Task: estimate the r²SCAN+rVV10 result for Ti5Co (P6_3/mmc).
Answer: electronic density of states near the Fermi level (within about 0.4 eV) 1.129 states/eV per atom

Q: What does GGA-PBEsol give for TaIrRhCo (P-1)?
A: The electronic density of states near the Fermi level (within about 0.4 eV) is 0.702 states/eV per atom, the polycrystalline shear modulus in the Voigt-Reuss-Hill approximation is 177.7 GPa, the E_Hill is 446.3 GPa, the Poisson's ratio (Voigt–Reuss–Hill average) is 0.256, the isotropic aggregate VP is 5.753 km s⁻¹ and the transverse acoustic velocity vT in polycrystalline form is 3.295 km s⁻¹.

Q: What does vdW-DF2 give for NiAgCu2Al6 (Cm)?
A: The electronic density of states near the Fermi level (within about 0.4 eV) is 0.259 states/eV per atom.

Task: estimate the GGA-PBEsol result for Ge substituting for Ga in Hf5Ga (Cmmm) (1 in 6).
Answer: electronic density of states near the Fermi level (within about 0.4 eV) 0.997 states/eV per atom

Task: estimate the GGA-PBEsol result for Pd substituting for Fe in tetrataenite (NiFe) (12.5% Pd).
Answer: electronic density of states near the Fermi level (within about 0.4 eV) 0.847 states/eV per atom, spin polarization near the Fermi level -40.75 %, net μ_spin per cell 23.9 Bohr magnetons and largest local magnetic moment (spin contribution) 2.689 Bohr magnetons

Q: What does HSE give for Mo substituting for Sc in Sc2AsSe (P6_3/mmc) (1 in 16)?
A: The electronic density of states near the Fermi level (within about 0.4 eV) is 0.295 states/eV per atom.

Task: estimate the r²SCAN+SOC result for Pd substituting for Ir in ZrIr2Zn (Fm-3m) (1 in 16).
Answer: electronic density of states near the Fermi level (within about 0.4 eV) 0.279 states/eV per atom

Task: estimate the HSE result for Mg2MnNi3 (P6_3/mmc).
Answer: electronic density of states near the Fermi level (within about 0.4 eV) 0.390 states/eV per atom, spin polarization near the Fermi level -15.43 % and largest local magnetic moment (spin contribution) 3.938 Bohr magnetons

Q: What does GGA-PBEsol give for a neutral vacant Cu site (site 4 of 5) in AuCu5Sn3Bi3 (P3m1) (36-atom cell)?
A: The electronic density of states near the Fermi level (within about 0.4 eV) is 0.396 states/eV per atom.

Task: estimate the AM05 result for Au5In2 (C2/c).
Answer: electronic density of states near the Fermi level (within about 0.4 eV) 0.277 states/eV per atom

Q: What does r²SCAN+rVV10 give for a neutral Ni antisite on the Sb site (site 3 of 3) in MgLa2Ni3Sb4 (P-4m2) (30-atom cell)?
A: The electronic density of states near the Fermi level (within about 0.4 eV) is 0.445 states/eV per atom.

Task: estimate the r²SCAN+SOC result for TcF2Cl2 (Cmmm).
Answer: electronic density of states near the Fermi level (within about 0.4 eV) 0.816 states/eV per atom

Task: estimate the r²SCAN result for a neutral C antisite on the N site in Ti4C3N (Pm-3m) (32-atom cell).
Answer: electronic density of states near the Fermi level (within about 0.4 eV) 0.211 states/eV per atom

Q: What does r²SCAN give for Ga substituting for Si (5-fold site) in Sr2Pd4ZnSi3 (P-4m2) (6.67% Ga)?
A: The electronic density of states near the Fermi level (within about 0.4 eV) is 0.474 states/eV per atom.

Task: estimate the GGA-PBEsol result for a neutral vacant Nb site (next to 2 Nb and 6 Ru) in Nb2Ru (P-3m1) (54-atom cell).
Answer: electronic density of states near the Fermi level (within about 0.4 eV) 0.622 states/eV per atom

Task: estimate the LAK result for Bi substituting for Mg (11-fold site) in Mg9Si5 (P63/m) (1 in 18).
Answer: electronic density of states near the Fermi level (within about 0.4 eV) 0.139 states/eV per atom

Q: What does MS0 give for W3Ru (Pm-3n)?
A: The electronic density of states near the Fermi level (within about 0.4 eV) is 0.925 states/eV per atom.

Task: estimate the r²SCAN+rVV10 result for Ge substituting for Fe in cubic perovskite SrFeO3 (Pm-3m) (25% Ge).
Answer: electronic density of states near the Fermi level (within about 0.4 eV) 0.109 states/eV per atom, spin polarization near the Fermi level 64.66 %, net μ_spin per cell 12 Bohr magnetons and largest local magnetic moment (spin contribution) 3.350 Bohr magnetons

Task: estimate the HISS result for Ta4NbWP6 (Imm2).
Answer: electronic density of states near the Fermi level (within about 0.4 eV) 0.179 states/eV per atom

Q: What does AM05 give for a neutral C interstitial in Nb3Ru (Fm-3m) (32-atom cell)?
A: The electronic density of states near the Fermi level (within about 0.4 eV) is 0.617 states/eV per atom.

Task: estimate the HSE result for Fe substituting for Ni in Nb3Ni (Pm-3n) (1 in 8).
Answer: electronic density of states near the Fermi level (within about 0.4 eV) 0.726 states/eV per atom

Task: estimate the rev-vdW-DF2 result for a neutral Ca antisite on the Y site in SrCa2YSe4 (P2/m) (32-atom cell).
Answer: electronic density of states near the Fermi level (within about 0.4 eV) 0.232 states/eV per atom

Task: estimate the vdW-DF-C09 result for ZrCoNiSn (F-43m).
Answer: electronic density of states near the Fermi level (within about 0.4 eV) 0.927 states/eV per atom

Q: What does HSE give for Zr3Ti5PN7 (C2) (far pair)?
A: The electronic density of states near the Fermi level (within about 0.4 eV) is 0.332 states/eV per atom.

Q: What does r²SCAN give for a neutral vacant P site (4-fold site) in BaYMn4P4 (P4/mmm) (40-atom cell)?
A: The electronic density of states near the Fermi level (within about 0.4 eV) is 0.480 states/eV per atom, the spin polarization near the Fermi level is 1.67 %, the net μ_spin per cell is 36.04 Bohr magnetons and the largest local magnetic moment (spin contribution) is 2.927 Bohr magnetons.

Q: What does HSE give for Ga substituting for Sn (site 2 of 4) in Sn4Si3Ge5 (Cm) (25% Ga)?
A: The electronic density of states near the Fermi level (within about 0.4 eV) is 0.171 states/eV per atom.

Q: What does r²SCAN give for a neutral vacant Ga site (site 3 of 3) in Sr2IrPt3Ga4 (P-4m2) (30-atom cell)?
A: The electronic density of states near the Fermi level (within about 0.4 eV) is 0.368 states/eV per atom.

Task: estimate the HSE result for Ru substituting for Os in GdOs2Si2 (I4/mmm) (1 in 10).
Answer: electronic density of states near the Fermi level (within about 0.4 eV) 0.368 states/eV per atom, spin polarization near the Fermi level -3.07 %, net μ_spin per cell 36.3 Bohr magnetons and largest local magnetic moment (spin contribution) 7.149 Bohr magnetons

Q: What does r²SCAN+rVV10 give for As substituting for Al in A15 V3Al (1 in 8)?
A: The electronic density of states near the Fermi level (within about 0.4 eV) is 1.205 states/eV per atom, the spin polarization near the Fermi level is -14.22 %, the net μ_spin per cell is 11.55 Bohr magnetons and the largest local magnetic moment (spin contribution) is 0.418 Bohr magnetons.

Task: estimate the r²SCAN result for Ca substituting for Gd in GdB4 (P4/mbm) (1 in 8).
Answer: electronic density of states near the Fermi level (within about 0.4 eV) 0.129 states/eV per atom, spin polarization near the Fermi level -11.41 %, net μ_spin per cell 49.23 Bohr magnetons and largest local magnetic moment (spin contribution) 7.022 Bohr magnetons

Q: What does HSE give for a neutral H interstitial in Cr3B2 (P4/mbm) (30-atom cell)?
A: The electronic density of states near the Fermi level (within about 0.4 eV) is 0.475 states/eV per atom.

Q: What does HISS give for a neutral Hf antisite on the Ta site (site 2 of 3) in HfTa5C6 (P4/mmm) (48-atom cell)?
A: The electronic density of states near the Fermi level (within about 0.4 eV) is 0.227 states/eV per atom.